Calculated properties

When a recoiling Mg atom in magnesia (MgO) [Fm-3m] (struck atom bonded to 6 O, 184 atoms per cell, 0 K, momentum transfer along [-1 -0.15 0.14], 12° off the direction to a bonded atom, O lying 2.0 Å downrange at a lateral offset of 0.4 Å) is calculated with r²SCAN molecular dynamics (remark: this method missed its lab check in oxides; from the kinematics of one head-on collision with a free atom), the kinematic threshold energy E_th of incident Xe ions for any lasting lattice damage is 147 eV and the electron beam energy threshold for any lasting displacement damage is 556 keV.
When a Si dangling bond (backed by three O) with added OH near the interface of SiO2 on the polar faces of 4H-SiC (in a-SiO2 4.6 Å from interface 1, the Si-face 4H-SiC(0001)/a-SiO2 interface) is calculated with hybrid DFT (HSE06) (remark: one site in one model; the site was built around H, so may be tight; a lower structure may be missing; not checked against measurements), the OH-radical binding energy (bound if >0), q = 0 before and after binding is 5.86 eV, the binding energy (positive if bound) relative to a free OH radical (Fermi level at the VBM of 4H-SiC) is 3.80 eV, the binding energy (positive if bound) relative to a free OH radical (Fermi level at mid-gap of 4H-SiC) is 5.37 eV and the binding energy (positive if bound) relative to a free OH radical (Fermi level at the CBM of 4H-SiC) is 5.83 eV.
When the gas-phase ion-pair formation e⁻ + SiBr(OMe)3 → SiBr(OMe)2⁻ + OCH3⁺ (rearranged) + e⁻ is calculated with PBE0-D3(BJ)//ωB97X-D3(BJ) (remark: not checked against measurements), the 0 K thermochemical limit for the reaction is 10.17 eV.
We ran ωB97X-D3(BJ) on gaseous SnMe3(OAc) (name: (acetato)trimethyltin) and found that its q_Hirshfeld(Sn) is 0.59 e, its least positive partial charge on a single methyl ligand from Hirshfeld population analysis is -0.11 e, its highest signed partial charge on one Me ligand (Hirshfeld partitioning) is -0.09 e and its Hirshfeld charge on the acetato ligand is -0.30 e.
We ran optB88-vdW//rev-vdW-DF2 on atomic H adsorbed on Si-terminated tetragonal MoSi2(112) precovered with 2.4 N(CH3)2 per nm² (1.24 nm² surface supercell) (remark: the same calculation in rev-vdW-DF2 missed its lab check on clean surfaces) and found that its energy of formation from H2(g) is -0.43 eV and its adsorption energy relative to that on the clean surface (positive = destabilized) is 0.11 eV.
We ran optB88-vdW//r²SCAN+rVV10 on the reaction N-H* + SiMe3(NMe2) → N-SiMe3* + HNMe2 (SiMe3(NMe2) = (dimethylamino)trimethylsilane) on NH/TiN(111) (1 ML, adsorbed at the next-layer N sites) (0.93 nm² surface unit cell) (remark: not checked against measurements) and found that its reaction energy from the separated reactants to the adsorbed products is -0.91 eV, its reaction energy between isolated reactants and isolated products is -0.37 eV and its E_des of the gaseous product is 0.54 eV.
When SiGe (F-43m) with Bi on 3.12% of the Si sites (7.3×10²⁰ cm⁻³) (ordered alloy, periodic array of neutral dopants, at the undoped r2SCAN lattice, no spin-orbit coupling) is calculated with HSE06 on r²SCAN geometries (remark: not checked against measurements), the rigid-band E_F − E_CBM of the pure host at equal electron concentration is 0.242 eV and the N(E_F) of the undoped host with rigid bands filled to the same electron concentration is 4.8e+21 per eV per cm³.
We ran scalar-relativistic Hartree-Fock on an isolated neutral O–Pt atom pair (lowest-energy state found, with respect to the isolated atoms) (remark: not checked against measurements) and found that its E_int at R = 0.2 Å is 9727.7 eV, its E_int at R = 0.25 Å is 6006.5 eV, its E_int at R = 0.3 Å is 3891.4 eV, its E_int at R = 0.35 Å is 2598.4 eV, its E_int at R = 0.4 Å is 1800.8 eV and its E_int at R = 0.45 Å is 1287.6 eV.